Al2Ir [Immm] by r2SCAN -> volume 14.0 A^3/atom